DFT (PBE) predicts that the (11-20) surface of Ru3Cu (P-6m2) (5.4 Å film) has a mean distance to the nearest neighbour of 2.536 Å, a distance between the film's outermost nuclei of 3.843 Å and a shortest distance between two atoms of 2.509 Å.
PBEsol+D3(BJ) predicts that the (100) surface of γ′-Cu₃Al (6.4 Å thin film) (remark: doubtful: it includes the strain energy of another functional's geometry) has a surface energy of 2.33 J/m².
DFT (PBE) predicts that rock-salt InP (Fm-3m) has a lattice constant a of 5.528 Å, a density of 5.733 g/cm³, a mean distance to the nearest neighbour of 2.764 Å and a shortest distance between two atoms of 2.764 Å. As measured, InP (F-43m) has a density of 4.787 g/cm³ (300 K).
DFT (PBEsol) predicts that SnSiS₂Se₂ (C2) (+3% (001) epitaxial strain, {110} in tetragonal indexing) has a lattice constant a of 8.036 Å, a lattice constant b of 9.732 Å and a lattice constant c of 5.697 Å.
PET-MAD-S 1.6 (machine-learned potential) gives the (100) surface of IrPtSi₂ (Pmn2₁) (7.1 Å thin film) a surface energy of 1.92 J/m².
DFT-LDA gives indium(III) bromide (C2/m) a mean electron effective mass of 0.37 electron masses.
PBE0@PBE gives a two-dimensional crystal of ordered W₀.₅Mo₀.₅O₃ (Pm) (2 layers thick) a theoretical smallest direct gap of 3.868 eV.
DFT (PBEsol) predicts that the (110) surface of rock-salt lithium chloride (Fm-3m) (12.6 Å thin film) (remark: doubtful) has a distance between the film's outermost nuclei of 10.79 Å and a shortest distance between two atoms of 2.351 Å.